DFT results

crystal & symmetry & functional & mean Bader charge (Y) [e] & mean Bader charge (Fe) [e] & mean Bader charge (I) [e] \\
\hline
yttrium iron iodide (Y6FeI10) & P-1 & r²SCAN+rVV10 & 1.65 & -2.67 & -0.72 \\